First-principles data

HSE06 ΔSCF on r2SCAN geometries predicts that the nearest metal to an H on metal at interstitial H (charge -1) in amorphous Ga-Zn oxide (Ga:Zn = 2:1) (remark: not checked against measurements; a learned potential made the glass; without the cell's charged background, about 0.2 eV higher per unit of positive charge; some sites include a lasting rearrangement of the glass; most sites probably have a lower form) has a Ga 2p XPS binding-energy shift from the element's average in the defect-free film (mean over 24 Ga-occupied sites) of -0.30 eV, a Ga 2p CLS (min. of 24 Ga sites, site BE minus average Ga BE in the defect-free film) of -1.06 eV, a Ga 2p chemical shift with respect to the average Ga 2p binding energy in the defect-free film, highest of 24 sites where that atom is gallium of 0.23 eV, a Ga 2p XPS binding energy shift from the gallium average of the defect-free film, mean of the 15 sites coordinated to 3 O and 1 H of -0.15 eV, a Ga 2p XPS binding energy shift from the gallium average of the defect-free film, mean of the 8 sites coordinated to 4 O and 1 H of -0.48 eV and a Zn 2p XPS binding-energy shift from the element's average in the defect-free film (mean over 8 Zn-occupied sites) of 0.11 eV.
r2SCAN ΔSCF gives a Ga atom (neighbours O at 1.87, 1.88 and 1.93 Å; H at 1.53 Å; nearest metal Ga at 3.02 Å; 1.53 Å from the defect) at an O vacancy with one H 3.0 Å away (charge -1; as H on metal; the missing O was bonded to 2 Ga and 1 Zn; the metals nearest to the vacant site are Zn at 1.8 Å, In at 2.0 Å, In at 2.5 Å, Ga at 3.3 Å and Ga at 3.5 Å) in amorphous InGaZnO_x (In/Ga/Zn molar ratio 2/3/1) (remark: not checked against measurements; a learned potential made the glass; metals trap two of the electrons, and in HSE06 such forms are almost never as stable as charge +1; includes a lasting rearrangement of the glass; without the cell's charged background, about 0.2 eV higher per unit of positive charge) a Ga 2p core-level binding energy shift relative to the Ga average in the defect-free film of 0.13 eV.
LAK ΔSCF on r2SCAN geometries gives a Ga atom (neighbours O at 1.91, 1.93, 1.98, 2.00 and 2.13 Å; H at 1.73 Å; nearest metal Ga at 2.72 Å; 1.73 Å from the defect) at an O vacancy with one H 2.8 Å away (charge -1; as H on metal; the missing O was bonded to 3 In; the metals nearest to the vacant site are In at 1.9 Å, In at 2.0 Å, In at 2.5 Å, In at 3.1 Å and In at 3.2 Å) in amorphous InGaZnO_x (In/Ga/Zn molar ratio 4/2/3) (remark: not checked against measurements; a learned potential made the glass; metals trap two of the electrons, and in HSE06 such forms are almost never as stable as charge +1; without the cell's charged background, about 0.2 eV higher per unit of positive charge) a Ga 2p core-level binding energy shift relative to the Ga average in the defect-free film of -0.51 eV.
HSE06 ΔSCF gives a Ga atom (bonded to 3 N at 1.98 to 2.10 Å and 1 Ga at 2.67 Å; 1.8 Å from the defect's centre; 1.7 Å into the Al0.25Ga0.75N from the interface at the Ga face (0001) of GaN) at an N vacancy (charge -1; 1.0 Å into the Al0.25Ga0.75N from the interface at the Ga face (0001) of GaN) in a stack of pseudomorphic Al0.25Ga0.75N on GaN(0001) (remark: atoms' shifts narrowly missed their lab check; one small model of the interface; the alloy is an ordered stand-in; includes this model's interface dipole) a shift in the gallium 2p core-electron binding energy from its mean inside the pristine GaN of -0.74 eV.
HSE06 ΔSCF on r2SCAN geometries gives a Ga atom (neighbours O at 1.87, 1.87 and 1.91 Å; H at 1.51 Å; nearest metal In at 2.96 Å; 1.51 Å from the defect) at an O vacancy with one H 4.0 Å away (charge -1; as H on metal; the missing O was bonded to 2 In and 1 Ga; the metals nearest to the vacant site are Zn at 1.7 Å, In at 2.0 Å, In at 2.5 Å, Zn at 3.0 Å and Ga at 3.5 Å) in a-InGaZnO₄ model prepared by cooling at 270 K/ps (remark: not checked against measurements; a learned potential made the glass; it may ionize in a larger cell; metals trap two of the electrons, and in HSE06 such forms are almost never as stable as charge +1; without the cell's charged background, about 0.2 eV higher per unit of positive charge) a Ga 2p core-level binding energy shift relative to the Ga average in the defect-free film of -0.24 eV.
HSE06 ΔSCF on r2SCAN geometries predicts that a metal with a share of the trapped electrons at an O vacancy holding one H (charge -1; with two electrons trapped on metals) in amorphous InGaZnO_x (In/Ga/Zn molar ratio 1/1/4) (remark: not checked against measurements; a learned potential made the glass; without the cell's charged background, about 0.2 eV higher per unit of positive charge; some sites may ionize in a larger cell; some sites include a lasting rearrangement of the glass; most sites are probably less stable than at charge +1) has a Ga 2p XPS binding-energy shift from the element's average in the defect-free film (mean over 7 Ga-occupied sites) of -0.57 eV, a Ga 2p CLS (min. of 7 Ga sites, site BE minus average Ga BE in the defect-free film) of -1.36 eV and a Ga 2p chemical shift with respect to the average Ga 2p binding energy in the defect-free film, highest of 7 sites where that atom is gallium of 0.07 eV.
LAK ΔSCF on r2SCAN geometries gives a Ga atom (with a share of the trapped electrons; neighbours O at 1.90, 1.96 and 1.99 Å; nearest metal Zn at 2.60 Å; 1.54 Å from the defect) at an O vacancy (charge 0; the missing O was bonded to 1 Ga and 2 Zn; nearest metals Ga at 1.5 Å, Zn at 1.6 Å, Zn at 2.5 Å, Ga at 3.2 Å and Ga at 3.5 Å) in amorphous gallium-zinc oxide (5:1 Ga:Zn) (remark: not checked against measurements; a learned potential made the glass) a Ga 2p core-level binding energy shift relative to the Ga average in the defect-free film of -0.66 eV.
r2SCAN ΔSCF predicts that a Ga atom (neighbours O at 1.79, 1.83, 1.90 and 1.93 Å; nearest metal Ga at 2.91 Å) in amorphous gallium-zinc oxide (1:1 Ga:Zn) (defect-free, melt-quenched sample 4) (remark: not checked against measurements; a learned potential made the glass) has a Ga 2p core-level binding energy shift relative to the Ga average in the defect-free film of -0.01 eV.
HSE06 ΔSCF on r2SCAN geometries predicts that a Ga atom (neighbours O at 1.84, 1.85 and 1.87 Å; H at 1.58 Å; nearest metal Ga at 2.90 Å; 1.58 Å from the defect) at an O vacancy with one H 3.0 Å away (charge -1; as H on metal; the missing O was bonded to 3 Ga; the metals nearest to the vacant site are Ga at 1.4 Å, Ga at 1.7 Å, Ga at 2.2 Å, Ga at 3.5 Å and Ga at 3.5 Å) in amorphous indium-gallium oxide (1:5 In:Ga) (remark: not checked against measurements; a learned potential made the glass; metals trap two of the electrons, and in HSE06 such forms are almost never as stable as charge +1; includes a lasting rearrangement of the glass; without the cell's charged background, about 0.2 eV higher per unit of positive charge) has a Ga 2p core-level binding energy shift relative to the Ga average in the defect-free film of -0.15 eV.
r2SCAN ΔSCF gives a Ga atom (neighbours O at 1.82, 1.85 and 1.87 Å; H at 1.65 Å; nearest metal Ga at 3.00 Å; 1.65 Å from the defect) at an O vacancy holding two H (charge +2; as one H on metal and a hydroxyl; the missing O was bonded to 1 Ga and 2 Zn; nearest metals Ga at 1.9 Å, Zn at 2.0 Å, Zn at 2.5 Å, Ga at 3.3 Å and Zn at 3.4 Å) in amorphous In-Ga-Zn oxide (In:Ga:Zn = 1:1:2) (remark: not checked against measurements; a learned potential made the glass; without the cell's charged background, about 0.2 eV higher per unit of positive charge) a Ga 2p core-level binding energy shift relative to the Ga average in the defect-free film of 0.31 eV.
r2SCAN ΔSCF gives a Ga atom (with a share of the trapped electrons; neighbours O at 1.90, 1.94 and 1.96 Å; nearest metal Ga at 2.45 Å; 2.54 Å from the defect) at interstitial H (charge -1; as a hydroxyl; nearest metals Ga at 2.4 Å, Ga at 2.5 Å, Ga at 2.7 Å, Ga at 2.9 Å and Ga at 3.2 Å) in Ga₂O₃ in the amorphous phase (remark: not checked against measurements; a learned potential made the glass; metals trap two of the electrons; includes a lasting rearrangement of the glass; without the cell's charged background, about 0.2 eV higher per unit of positive charge) a Ga 2p core-level binding energy shift relative to the Ga average in the defect-free film of -0.44 eV.
LAK ΔSCF on r2SCAN geometries gives a Ga atom (with a share of the trapped electrons; neighbours O at 1.94, 1.94 and 2.08 Å; nearest metal Ga at 2.37 Å; 0.96 Å from the defect) at an O vacancy (charge 0; the missing O was bonded to 2 Ga and 1 Zn; nearest metals Ga at 1.0 Å, Ga at 2.0 Å, Zn at 2.4 Å, Zn at 3.1 Å and Zn at 3.6 Å) in amorphous InGaZnO_x (In/Ga/Zn molar ratio 1/3/6) (remark: not checked against measurements; a learned potential made the glass) a Ga 2p core-level binding energy shift relative to the Ga average in the defect-free film of 0.11 eV.
HSE06 ΔSCF predicts that a Ga atom (bonded to 4 N at 1.93 to 1.95 Å; 3.0 Å from the defect's centre; 3.3 Å into the Al0.25Ga0.75N from the interface at the metal face (0001) of Al0.25Ga0.75N) at interstitial H (charge +1; 1.4 Å into the Al0.25Ga0.75N from the interface at the metal face (0001) of Al0.25Ga0.75N) in a stack of Al₀.₂₅Ga₀.₇₅N with Si₃N₄ films on its polar faces (remark: atoms' shifts narrowly missed their lab check; one small model of the interface) has a shift in the gallium 2p core-electron binding energy from its mean inside the pristine Al₀.₂₅Ga₀.₇₅N of 0.25 eV.
r2SCAN ΔSCF gives a Ga atom (neighbours O at 1.86, 1.96, 2.01 and 2.03 Å; H at 1.57 Å; nearest metal Ga at 2.90 Å; 1.57 Å from the defect) at an O vacancy with one H 2.6 Å away (charge -1; as H on metal; the missing O was bonded to 1 In and 2 Ga; the metals nearest to the vacant site are Ga at 1.4 Å, In at 1.9 Å, Ga at 2.1 Å, Zn at 3.1 Å and Ga at 3.4 Å) in amorphous InGaZnO_x (In/Ga/Zn molar ratio 1/4/1) (remark: not checked against measurements; a learned potential made the glass; metals trap two of the electrons, and in HSE06 such forms are almost never as stable as charge +1; without the cell's charged background, about 0.2 eV higher per unit of positive charge) a Ga 2p core-level binding energy shift relative to the Ga average in the defect-free film of -0.74 eV.
r2SCAN ΔSCF predicts that a Ga atom (with a share of the trapped electrons; neighbours O at 1.88, 1.89 and 1.93 Å; nearest metal Zn at 2.51 Å; 1.76 Å from the defect) at an O vacancy (charge 0; the missing O was bonded to 2 In and 1 Ga; nearest metals Zn at 1.5 Å, Ga at 1.8 Å, In at 2.2 Å, In at 2.4 Å and In at 3.7 Å) in amorphous InGaZnO_x (In/Ga/Zn molar ratio 1/2/1) (remark: not checked against measurements; a learned potential made the glass) has a Ga 2p core-level binding energy shift relative to the Ga average in the defect-free film of -0.24 eV.
HSE06 ΔSCF predicts that a Ga atom (bonded to 1 O at 1.84 Å, 1 F at 1.87 Å and 2 As at 2.45 to 2.54 Å; bonded to the added F; 0.6 Å into the In0.5Ga0.5As from the interface) at a Ga dangling bond (backed by two As and one O) with added F (charge 0; at the interface) in a stack of Al₂O₃-covered, cation-terminated In₀.₅Ga₀.₅As(001) (remark: atoms' shifts narrowly missed their lab check; one small model of the interface; the alloy is an ordered stand-in) has a shift in the gallium 2p core-electron binding energy from its mean inside the pristine In₀.₅Ga₀.₅As of 0.06 eV.
HSE06 ΔSCF on r2SCAN geometries gives the Ga_Ge–S_Ge complex in diamond-cubic Ge (space group Fd3̄m, #227) (at the measured lattice, charge +1, atom: Ga with 3 Ge at 2.42 Å and 1 S at 2.60 Å, part of the defect) (remark: such values missed their lab check, which had only other elements; one k-point can split like atoms by about 0.3 eV) a Ga 2p binding energy minus that of gallium substituting for germanium in charge state -1 of 1.07 eV.
HSE06 ΔSCF predicts that a Ga atom (bonded to 4 N at 1.91 to 2.05 Å; 3.2 Å from the defect's centre; 4.3 Å into the GaN from the interface at the N face (000-1) of GaN) at a Ga vacancy (charge +3; 4.2 Å into the GaN from the interface at the N face (000-1) of GaN) in a stack of Al2O3 on GaN(0001) (remark: atoms' shifts narrowly missed their lab check; one small model of the interface; the glass has partly ordered; atoms move off their sites; not converged with the cell's size) has a shift in the gallium 2p core-electron binding energy from its mean inside the pristine GaN of 0.87 eV.
HSE06 ΔSCF on r2SCAN geometries gives a Ga atom (with a share of the trapped electrons; neighbours O at 1.83, 1.89 and 1.96 Å; nearest metal Zn at 2.55 Å; 1.4 Å from the defect) at an O vacancy (charge 0; the missing O was bonded to 1 Ga and 3 Zn; nearest metals Ga at 1.4 Å, Zn at 1.6 Å, Zn at 2.2 Å, Zn at 2.3 Å and Zn at 3.2 Å) in amorphous Ga-Zn oxide (Ga:Zn = 1:2) (remark: not checked against measurements; a learned potential made the glass) a Ga 2p core-level binding energy shift relative to the Ga average in the defect-free film of -1.18 eV.